cadmium titanium oxide (#161) (gap: HSE06, wavelength: 589, thickness: 500) was studied in r2SCAN meta-GGA, where its calculated Kane parameter E_p for the transition across the lowest direct bandgap equals 0.30 eV.
Cd2P2Sr2Te (#166) (gap: HSE06, wavelength: 589, thickness: 500) was studied in r2SCAN+rVV10, where its calculated Kane parameter E_p for the transition across the lowest direct bandgap equals 0.00 eV.
Within r2SCAN meta-GGA, Ca2HgO6Te (#2) (gap: HSE06, wavelength: 589, thickness: 500) is found to have a calculated Kane parameter E_p for the transition across the lowest direct bandgap of 0.00 eV.
Within r2SCAN meta-GGA, Li2NaP3Zn3 (#160) (gap: HSE06, wavelength: 589, thickness: 500) is found to have a calculated Kane parameter E_p for the transition across the lowest direct bandgap of 2.61 eV.
Within r2SCAN+rVV10, CuLuS2 (#62) (gap: HSE06, wavelength: 589, thickness: 500) is found to have a calculated Kane parameter E_p for the transition across the lowest direct bandgap of 0.00 eV.
CsAuTe (Pmma) (gap: HSE06, wavelength: 589, thickness: 500) was studied in r2SCAN+rVV10, where its calculated Kane parameter E_p for the transition across the lowest direct bandgap equals 0.04 eV.
Within r2SCAN+D4, Cu2S3SeY2 (#2) (gap: HSE06, wavelength: 589, thickness: 500) is found to have a calculated Kane parameter E_p for the transition across the lowest direct bandgap of 1.18 eV.
LaZnNTe (Pna21) (gap: HSE06, wavelength: 589, thickness: 500) was studied in r2SCAN meta-GGA, where its calculated Kane parameter E_p for the transition across the lowest direct bandgap equals 0.02 eV.
S3Se9Zr4 (#6) (gap: HSE06, wavelength: 589, thickness: 500) was studied in r2SCAN+rVV10, where its calculated Kane parameter E_p for the transition across the lowest direct bandgap equals 0.00 eV.
calcite-type aluminium orthoborate (#167) (gap: HSE06, wavelength: 589, thickness: 500) was studied in r2SCAN meta-GGA, where its calculated Kane parameter E_p for the transition across the lowest direct bandgap equals 0.20 eV.
lithium aluminum disulfide (#26) (gap: HSE06, wavelength: 589, thickness: 500) was studied in r2SCAN+rVV10, where its calculated Kane parameter E_p for the transition across the lowest direct bandgap equals 0.00 eV.
lanthanum sesquiselenide (#164) (gap: HSE06, wavelength: 589, thickness: 500) was studied in r2SCAN meta-GGA, where its calculated Kane parameter E_p for the transition across the lowest direct bandgap equals 1.80 eV.